Computed values

Crystal	Space group	System	Functional	Remark	Result
Al₂InAs₃	Cc	(010) slab, terminated by InAlAs₂ over As, from the bulk band edges	r²SCAN+rVV10	-	CBM depth below vacuum 3.73 eV
Sn₆V₆Ho	P6/mmm	(0001) slab, terminated by a half layer of Sn over Sn	r2SCAN	-	work function φ 4.97 eV
baddeleyite-type HfO₂	-	S_O–S_O complex	PBE0	the host may rearrange around S_O–S_O(+8); S_O–S_O(+8) may not be converged; S_O–S_O(+6) may not be converged; the host may rearrange around S_O–S_O(+6); a level of S_O–S_O may be missing	(8+/6+) CTL above the VBM 1.08 eV
La₄N₂Se₃	C2/c	Vac_Se, site 4e at 0 0.4 0.25	r²SCAN+rVV10 with HSE06 band edges	further charges may be stable	(2+/+) CTL above the VBM 1.61 eV; (2+/+) CTL below the CBM 0.77 eV; (+/0) CTL above the VBM 2.34 eV; (+/0) CTL below the CBM 0.05 eV